DFT results

r2SCAN predicts that Ni<sub>3</sub>Pd<sub>3</sub>Ti<sub>2</sub> [Pmmm] has a mean Bader basin volume V<sub>Bader</sub> of Ti of 9.2 Å3, a mean Bader basin volume V<sub>Bader</sub> of Ni of 12.6 Å3 and a mean Bader basin volume V<sub>Bader</sub> of Pd of 16.3 Å3. r2SCAN predicts that BaPtSi<sub>2</sub> [Cmcm] has a g(E<sub>F</sub>) of 0.50 per eV per atom. r2SCAN gives Al<sub>2</sub>RhV<sub>2</sub> [I4/mmm] a N_3d(E<sub>F</sub>) of V in states/(eV·V atom) of 0.83, a N_4d(E<sub>F</sub>) of Rh in states/(eV·Rh atom) of 0.36 and a N_3p(E<sub>F</sub>) of Al in states/(eV·Al atom) of 0.19. r2SCAN shifted to the HSE06 gap predicts that AgPd2S3 [P-3m1] has a refractive index extrapolated to infinite wavelength of 4.77, an optical dielectric constant of 22.8, a 589 nm refractive index of 3.92, a long-wavelength refractive-index anisotropy of 1.422, a refractive-index anisotropy at 589 nm of 1.284 and a threshold energy for direct absorption of 1 per micrometer of 0.81 eV. r2SCAN predicts that CrHf<sub>6</sub>Sb<sub>2</sub> [P-62m] has a N_5d(E<sub>F</sub>) of Hf in states/(eV·Hf atom) of 0.60, a N_3d(E<sub>F</sub>) of Cr in states/(eV·Cr atom) of 0.63, a N_5s(E<sub>F</sub>) of Sb in states/(eV·Sb atom) of 0.004 and a N_5p(E<sub>F</sub>) of Sb in states/(eV·Sb atom) of 0.070. r2SCAN+rVV10 predicts that C<sub>9</sub>H<sub>18</sub>Cl<sub>2</sub>N<sub>6</sub>OS [P-1] has a density of states effective mass for electrons of 5.8 m0, a conduction-band effective DOS at room temperature of 3.5e+20 cm^-3, an energy separation between the two lowest conduction bands of 0.08 eV, an effective mass of a hole (m*<sub>h</sub>) of 4.2 m0, a valence band DOS mass of 10 m0 and a N<sub>v</sub> at room temperature of 8.4e+20 cm^-3. r2SCAN predicts that ScHfZr4Ge4 [P4/m] has a magnetic moment per atom of 0.1 μ_B/atom. r2SCAN gives monoclinic NiP<sub>2</sub> a dE_g/dP of -23.2 meV/GPa, a computed band gap volume deformation potential of 2.36 eV, a computed hydrostatic deformation potential of the lowest direct gap (dE/d ln V) of 2.69 eV and an inverse volume compressibility of 101 GPa. r2SCAN gives NiB [I41/amd] (remark: metallic, and in good metals electrons carry most of the heat) an electronic heat conductivity λ<sub>e</sub> at room temperature by the Wiedemann–Franz–Lorenz law of 23 W m⁻¹ K⁻¹, a B/G of 2.43, a longitudinal sound velocity of 7.67 km/s, a transverse sound velocity of 3.96 km/s, an average speed of sound of 4.43 km/s, a Debye temp. of 662 K and a theoretical minimum κ<sub>L</sub> of 2.2 W m⁻¹ K⁻¹. r2SCAN gives C<sub>12</sub>H<sub>14</sub>N<sub>4</sub>O<sub>4</sub> [P-1] a r²SCAN bandgap excluding SOC of 1.80 eV. r2SCAN+SOC predicts that Ag<sub>2</sub>Mo<sub>3</sub>O<sub>12</sub>Se [P2<sub>1</sub>/c] has a VB spin splitting of 0.00 meV, a k-linear spin-splitting coefficient of the valence band of 0.00 eV Å, a conduction-band spin splitting Δ<sub>c</sub> of 0.00 meV and a spin-splitting strength α in the conduction band of 0.00 eV Å. r2SCAN predicts that Pt2RhGa [P4/mmm] has a 450 nm reflectance of 61 %, a 550 nm reflectance of 59 %, a 633 nm reflectance of 54 % and a 650 nm reflectance of 55 %.